First-principles data

Co<sub>2</sub>Ni<sub>3</sub>Al<sub>3</sub> in Amm2 by PBEsol => electronic density of states near the Fermi level (within about 0.4 eV) 0.748 states/eV per atom, spin polarisation of the electronic states near the Fermi level -33.77 %, maximum local spin moment 0.756 μ_B, E<sub>MAE</sub> (easy axis > 0) 0.012 meV per atom, magnetocrystalline anisotropy constant K (K > 0 for an easy axis) 0.167 MJ/m³, M<sub>orb</sub> for the most magnetic atomic species 0.047 μ_B
Zr<sub>3</sub>IrN in Cmcm, neutral vacant zirconium site (VZr) (15-fold site), 30-site supercell by HSE06 => electronic density of states near the Fermi level (within about 0.4 eV) 0.456 states/eV per atom
Ca<sub>10</sub>InHg<sub>5</sub> in Cmme, dopants on mutually distant sites by LDA (VWN) => electronic density of states near the Fermi level (within about 0.4 eV) 0.949 states/eV per atom
CaPdAu in C2/m, neutral Ca vacancy, 36-atom cell by r2SCAN => electronic density of states near the Fermi level (within about 0.4 eV) 0.341 states/eV per atom